DFT results

cyclo[CH(SiCl)CHCHCHCH] adsorbed on Si-terminated TaSi2(10-12) | RPBE//rev-vdW-DF2 (remark: the same calculation in rev-vdW-DF2 missed its lab check) | E_f (vs. HCl(g), SiH4(g), CH4(g), H2(g)): 5.88 eV
gaseous BF3(py), name: trifluoro(pyridine)boron | ωB97M-V//ωB97X-D3(BJ) | E⁺(R_cation) − E⁺(R_neutral) for a cation made of weakly interacting fragments: -0.75 eV | anion relaxation energy (E_relaxed − E_neutral geometry): -0.32 eV
ZrO2:Gd,F (P21/c monoclinic) with 6.25% cation-site Gd and 3.12% anion-site F, zero stress, one Zr30Gd2O62F2 special quasirandom structure (SQS) | DFT (LDA) (remark: not checked against measurements) | shortest edge length of the pseudo-cubic unit cell: 5.117 angstrom | intermediate axis length of the pseudocubic unit cell: 5.192 angstrom | longest pseudocubic axis: 5.269 angstrom
ordered Hf0.5Zr0.5O2 (Pc), platinum-on-hafnium substitution, total magnetization (μB): 0 for q = 0, 1 for q = -1 | DD-r2SCAN (remark: such values missed their lab check) | classical (Franck-Condon) emission energy for radiative electron capture at charge 0: 1.30 eV | E_opt (vertical), electron photoionization to the conduction band from charge -1: 4.80 eV
Si(100)-(2×1), with one H on each dimer atom, after replacing 5.1 H per nm² by F, reaction H(surface) + HF(g) → F(surface) + H2(g), 1.18 nm² cell | rev-vdW-DF2//r2SCAN+rVV10 (remark: r2SCAN+rVV10 missed its lab check on metals) | average reaction energy from zero to this coverage: -0.95 eV | ΔEr averaged over the coverage interval starting at 3.4 nm⁻² and ending at this coverage: -0.91 eV
Hf (P6_3/mmc), nitrogen interstitial migration, along the axis of minimum mobility, little anisotropy | r2SCAN+rVV10 + harmonic transition-state theory on rescaled r2SCAN geometries and vibrations (remark: the same calculation in r2SCAN missed its lab check on diffusivities) | log₁₀ D (D in m²/s) at 100 °C: -44.7 | log₁₀ D (D in m²/s) at 400 °C: -27.5 | log₁₀ D (D in m²/s) at 800 °C: -19.5 | apparent activation energy of the diffusion coefficient at 400 °C: 2.86 eV | common logarithm of the diffusion frequency factor D₀ in m²/s at 400 °C: -6.1
the reaction AlBr2Cl* → AlBrCl* + Br* on Al-terminated γ-TiAl(110) | optB88-vdW//rev-vdW-DF2 (remark: the same calculation in rev-vdW-DF2 missed its lab check) | Ea from the adsorbed reactant: 0.12 eV | apparent activation barrier, referenced to the gas-phase reactant: -1.96 eV
ZrSiO4 (amorphous), one He atom, energetically preferred site in one glass model, centered 2.86 Å from the nearest atom of the unperturbed network, closest approach He–O at 2.87 Å | PBE0-D3(BJ) on r2SCAN+rVV10 geometries (remark: not checked against measurements; a learned potential made the glass) | binding energy of the dissolved species in the host (free gas as zero, negative if bound): -0.04 eV
InGaZnO4 (amorphous, low density, 5.53 g/cm³), O atom (bonded to 1 In, 1 Ga and 1 Zn; 2.90 Å from the defect) at an O vacancy holding two H (charge +2; as one H on metal and a hydroxyl; the missing O was bonded to 3 In and 1 Ga; nearest metals Ga at 1.9 Å, In at 2.3 Å, In at 2.4 Å, In at 2.6 Å and In at 3.5 Å) | DFT (r2SCAN) (remark: not checked against measurements; a learned potential made the glass; includes a lasting rearrangement of the glass; without the cell's charged background, about 0.2 eV higher per unit of positive charge; with the core hole its sign may differ) | O 1s binding energy shift in the initial-state approximation, relative to the O mean in the pristine film: -0.24 eV | O 1s binding energy shift without final-state effects, relative to the same atom in the absence of the defect: 0.19 eV
Ti_Al at the Σ5 (310)[001] STGB in L1₂ Al3Sc, replacing aluminum 2.2 Å from the grain-boundary plane, one solute atom for every 1.06 nm² | DFT (r2SCAN) (remark: not checked against measurements) | ΔE_seg from a substitutional site in bulk Al3Sc (negative = attractive): -0.42 eV
H2O adsorbed on hydroxylated monoclinic ZrO2(-111), with 2.3 terminal OH, 2.3 bridging OH and 2.3 H2O per nm², molecularly adsorbed at 0.75 per nm² | rev-vdW-DF2//r2SCAN+rVV10 (remark: not checked against measurements) | adsorption energy E_ads (negative = exothermic): -0.91 eV
a-GaZnO (Ga:Zn = 1:2), Ga atom (bonded to 4 O; 3.36 Å from the defect) at an O vacancy holding two H (charge +2; as one H on metal and a hydroxyl; the missing O was bonded to 1 Ga and 3 Zn; nearest metals Ga at 1.9 Å, Zn at 1.9 Å, Zn at 2.1 Å, Zn at 2.8 Å and Zn at 3.3 Å) | DFT (r2SCAN) (remark: such values missed their lab check; a learned potential made the glass) | ⁷¹Ga C_Q: -7.9 MHz | ηQ: 0.65
the gas-phase reaction Se(OMe)2 → SeH(OMe) + HCHO | PBE0-D3(BJ) (remark: not checked against measurements) | enthalpy of activation at 298 K (one step): 178.7 kJ mol⁻¹ | molar entropy of activation for one step at 298 K and 1 bar: -7 J/(mol K)
gas-phase dissociation AlMe(Me-amd) → Al(Me-amd) + CH3, Me-amd: N,N'-dimethylacetamidinato | PBE0-D3(BJ)//ωB97X-D3(BJ) (remark: not checked against measurements) | bond dissociation energy at 0 K: 2.13 eV
gas-phase dissociation TiCl4(NCMe)⁻ (in loosely held pieces) → TiCl4⁻ + MeCN, NCMe: acetonitrile | ωB97M-V//ωB97X-D3(BJ) (remark: not checked against measurements) | ΔE_diss(0 K): 0.44 eV
Y-doped rutile TiO2 with 1 Y replacing Ti and 1 interstitial H per 16 formula units, most stable configuration found, cell and ions fully relaxed, P1 symmetry, ideal rutile axes (a ≤ b) | DFT (LDA) (remark: not checked against measurements; the rutile cell can't hold a distortion that may lower it; undoped rutile TiO2 comes out much too soft; includes local shifts around the defects) | polar displacement parallel to a averaged over titanium sites: 0.014 angstrom | average Ti polar off-centering along b: 0.016 angstrom | mean polar displacement Δ_Ti along c: 0.018 angstrom
a-InZnO (In:Zn = 1:1), Zn atom (bonded to 5 O; to 4 O without the defect; 3.75 Å from the defect) at interstitial H (charge -1; as H on metal; nearest metals In at 1.8 Å, Zn at 1.9 Å, In at 2.5 Å, In at 2.8 Å and Zn at 2.8 Å) | DFT (r2SCAN) (remark: not checked against measurements; a learned potential made the glass; usually not the lowest form at this charge; without the cell's charged background, about 0.2 eV higher per unit of positive charge; with the core hole its sign may differ) | Zn 1s binding energy shift in the initial-state approximation, relative to the Zn mean in the pristine film: -0.61 eV | Zn 1s binding energy shift without final-state effects, relative to the same atom in the absence of the defect: -0.40 eV
alpha-quartz SiO2 (P3221), F on O's site, net spin 1 μB at charge 0 and 0 μB at charge -1, in a metastable form at charge 0 | DFT (r2SCAN) (remark: one charge is never the lowest (negative U); it has rearranged away from the named sites; one vibration describes it poorly; such barriers missed their lab check, and real ones can be far lower) | ΔEb for electron capture, q = 0 (classical, from potential energy curves along the configuration coordinate): 0.01 eV | nonradiative electron capture barrier in the Marcus approximation, charge state 0 before capture: 0.00 eV | classical hole capture barrier at charge -1 from the configuration coordinate diagram: 0.50 eV | Marcus barrier for hole capture in charge state -1: 0.10 eV
SiFN(CH3)2* fragmentation step giving N(CH3)2* + SiF* on a NiSi(111) slab with an Ni/Si mixed termination | harmonic transition-state theory on optB88-vdW//rev-vdW-DF2 (remark: the same calculation in rev-vdW-DF2 missed its lab check on barriers) | log10 of the reverse reaction rate per site in s⁻¹ at unit coverages and 300 °C: 5.0
a-InGaZnO (In:Ga:Zn = 4:2:3), Zn atom (bonded to 3 O; to 4 O without the defect; 2.30 Å from the defect) at an O vacancy (charge 0; the missing O was bonded to 1 In, 1 Ga and 1 Zn; nearest metals Ga at 1.5 Å, In at 1.7 Å, Zn at 2.3 Å, In at 3.2 Å and Zn at 3.4 Å) | DFT (r2SCAN) (remark: not checked against measurements; a learned potential made the glass; with the core hole its sign may differ) | Zn 1s binding energy shift in the initial-state approximation, relative to the Zn mean in the pristine film: 0.59 eV | Zn 1s binding energy shift without final-state effects, relative to the same atom in the absence of the defect: 0.98 eV
LuSi (Cmcm), interstitial Lu | RPBE + transition-state theory with r2SCAN vibrations (remark: the same calculation in r2SCAN missed its lab check on diffusion in compounds; its lowest form is Lu on Si's site plus Si interstitial) | base-10 logarithm of the a-axis defect diffusivity in cm²/s at 300 °C: -12.6
bixbyite-type In2O3(111) with 5.1 HF per nm² adsorbed on the clean surface, A = 1.78 nm² per surface cell | r2SCAN+rVV10 (remark: a rebuilt layer, which a real surface needn't reach) | ΔE_vac vs. the unmodified surface (referenced to the potential deep in the slab): 0.09 eV
(Ca, Zr)-codoped w-AlN with Ca on 8.33% and Zr on 8.33% of cation sites, (0001) growth plane, -3% biaxial strain, one quasi-random Al40Ca4Zr4N48 simulation cell, free of domain walls | DFT (r2SCAN) (remark: not checked against measurements) | 33 component of the piezoelectric stress tensor e: 1.01 C/m² | 31 component of the piezoelectric stress tensor e: -0.75 C/m² | 15 component of the piezoelectric stress tensor e: -0.60 C/m² | effective thin-film piezoelectric coefficient e31,f: -1.09 C/m²
Cu (Fm-3m), substitutional Ru-Cl pair (both on Cu sites), 108-atom host supercell | RPBE on rescaled r2SCAN geometries (remark: the same calculation in r2SCAN missed its lab check on indium's pairs in Cu and Ag; the interaction reaches far, so further shells and periodic images may matter) | binding energy of the lowest-energy configuration found (positive = attractive): 0.070 eV